CsIH6 in R-3m / PET-MAD-S 1.6 (machine-learned potential) / formation energy: 0.72 eV per atom
ZnBr3 in C2 / TASK (remark: doubtful) / mean electron effective mass: 7.06 electron masses
Ru2Co8Ni in C2/m / PET-OMat-S (machine-learned potential) / volume: 11.4 Å³ per atom
Ca2AuO2Cl in R-3m / DFT (PBEsol) / lowest optical phonon at the zone centre (negative if imaginary): 74.35 cm⁻¹ / mean electronic relative permittivity: 4.231 / long-wavelength refractive index (mean over directions): 2.057 / birefringence (extraordinary less ordinary index): -0.095
SiH3BrClF in Pnma / rVV10 (remark: doubtful) / mean electron effective mass: 3.89 electron masses
C8H6Cl4 in P-1 / r2SCAN+D3(BJ) (remark: doubtful) / mean electron effective mass: 2.43 electron masses
Cd2Al2O5 in R3m / MACE-MPA-0 (machine-learned potential) / formation energy: -2.07 eV per atom
Cu3AuAg2Zn8 in Pm, under 10 GPa / DFT (PBEsol) (remark: doubtful: the cell's symmetry or starting geometry may have kept it from a lower structure) / density of states within about 0.4 eV of the Fermi level: 0.217 states/eV per atom
PbNiBiF in P4/nmm, ε_[001] = +1.5%, uniaxial / DFT (PBEsol) / energy relative to the unstrained cell: 0.329 meV/atom / uniaxial stress, positive in tension: 0.224 GPa
CsHI2 in I4/mcm, under uniaxial strain of -1.5% in the [100] direction, other dimensions fixed / RS-DDH / computed band gap: 5.89 eV
MgCd3Hf4N8 in C2 / TM / hole mass (harmonic mean over directions): 1.488 m_e
BaFe2P4O14 in C2/c / DFT (PBEsol) (remark: not the ground state) / largest spin moment on one atom: 3.998 μB
Ag2YAsO4 in P2/m / SCAN+rVV10 (remark: doubtful: it includes the strain energy of another functional's geometry) / formation energy: -1.49 eV per atom
Na2H4GaO4Cl in P4/nmm / DFT (PBEsol) / elastic constant C33: 48.11 GPa / elastic constant C44: 22.73 GPa / Poisson's ratio (Hill average): 0.288 / longitudinal speed of sound in a polycrystal: 4.676 km/s / transverse speed of sound in a polycrystal: 2.552 km/s / elastic Debye temperature: 369.6 K
CdZn3S3Te in R3m / Stillinger-Weber (force field) / shear modulus (Hill average): 32.47 GPa / Young's modulus (Hill average): 85.00 GPa / elastic constant C11: 115.4 GPa / elastic constant C12: 48.53 GPa / elastic constant C13: 51.69 GPa / elastic constant C33: 134.4 GPa
L12 Fe3Ga in Pm-3m / SCAN / net magnetic moment: 1.82 μB per atom